HSE06 gives alpha-gadolinium disilicate a calculated least direct gap of 6.50 eV.
r²SCAN gives V3In12FeO28 [Imm2] a volume of 11.9 Å³ per atom.
HSE06 predicts that HgSHCl [P6_3mc] has a calculated least direct gap of 2.21 eV and a calculated band gap with spin-orbit coupling of 2.14 eV.
r²SCAN gives Ru2BiO6 [P-31m] a bulk modulus of 145 GPa.
r²SCAN gives a (0001) slab of SnKAs [P6_3mc] (remark: may be polar) a surface energy of 0.42 J/m².
r2SCAN+rVV10 gives In2Hg2Te [R-3m] a net magnetic moment of 0.00 μB per atom.
r²SCAN gives SrSiF6 (strontium fluorosilicate) [R-3m] a calculated band gap of 8.69 eV.
r2SCAN, harmonic gives Ga6Ba5O14 [Cmc2_1] a lowest optical phonon at Γ (negative if imaginary) by r2SCAN of 3 cm⁻¹, a highest phonon at Γ without the LO shift by r2SCAN of 749 cm⁻¹, a lowest phonon among the waves that double the cell (negative if imaginary) by r2SCAN of 6 cm⁻¹, a most imaginary phonon (negative, or 0 if there is none) by r2SCAN of 0 cm⁻¹, a top of the phonon spectrum by r2SCAN of 755 cm⁻¹ and a mean phonon frequency by r2SCAN of 309 cm⁻¹.
r²SCAN predicts that Ba2GeAs2 [P21/c] has a formation energy of -1.10 eV per atom.
r²SCAN predicts that CrMo2B2 [P4/mbm] has a calculated band gap of 0.00 eV.
r²SCAN predicts that a (001) slab of RuDy2Ge2 [C2/m] has a surface energy of 1.17 J/m².
r²SCAN predicts that Sr2IrO4 [I4/mmm] has a formation energy of -2.17 eV per atom.
PBEsol predicts that Sc2Co3Ge5 [Cmc21] has a shear modulus of 64 GPa and a Young's modulus of 168 GPa.
the study of a defect in DD-RSH-CAM (on r2SCAN+rVV10's structures) gives a sulfur-site vacancy (V_{S}) in In2Zn2S5 [R3m] a distance of the anion vacancy's deepest level from a band edge, by DD-RSH-CAM of 0.53 eV and a defect's donor level by DD-RSH-CAM, below the conduction-band bottom of 0.53 eV.
r2SCAN+rVV10 gives a (010) slab of FeUB4 [Pbam] a surface energy of 3.21 J/m².
r²SCAN gives Ga2InP3 [Cc] a density of 4.38 g/cm³, an energy above competing phases of 15 meV/atom and a cohesive energy of 3.50 eV/atom.